| Crystal | Method | Remark | Hole barrier [eV] |
|---|---|---|---|
| film of YCu₅(0001) on Bi₂Se₃(0001) | r2SCAN+rVV10 with HSE06 band edges | this method failed a lab check: a barrier's change between two metals on one substrate | 1.01 |
| crystalline Ta₃W gate on a-ZrO₂ | r2SCAN with HSE06 band edges | a learned potential made the glass; doubtful | 4.12 |
| amorphous Ta2Zr2O9 on GaN | r2SCAN with hybrid band edges | a learned potential made the glass | 1.02 |
| Ru₃Mg gate on a-Al₂O₃ | r2SCAN with HSE06 band edges | a learned potential made the glass; doubtful | 4.754 |
| a-Ga₀.₇Al₀.₃O₁.₀₉N₀.₂₇ in contact with GaN | r2SCAN with hybrid band edges | a learned potential made the glass | 0.565 |
| crystalline Ir₃Zr gate on a-ZrO₂, interfacial oxygen 4.5 nm⁻² | r2SCAN with HSE06 band edges | a learned potential made the glass; doubtful | 3.255 |
| a-Mg₀.₆Ca₀.₄O in contact with 4H-SiC | r2SCAN with hybrid band edges | a learned potential made the glass | 2.737 |
| Hf₃Fe gate on a-ZrO₂ | r2SCAN with HSE06 band edges | a learned potential made the glass; doubtful | 4.236 |
| amorphous Ti0.8Be0.2O1.8 on 4H-SiC | r2SCAN with hybrid band edges | a learned potential made the glass | 1.98 |
| crystalline Ir₃Cr gate on a-HfO₂ | r2SCAN with HSE06 band edges | a learned potential made the glass; doubtful | 3.089 |
| largely disordered LuRu gate on a-ZrO₂, interfacial oxygen 2 nm⁻² | r2SCAN with HSE06 band edges | a learned potential made the glass; doubtful | 4.124 |
| crystalline HfZr gate on a-Al₂O₃ | r2SCAN with HSE06 band edges | a learned potential made the glass; doubtful | 4.618 |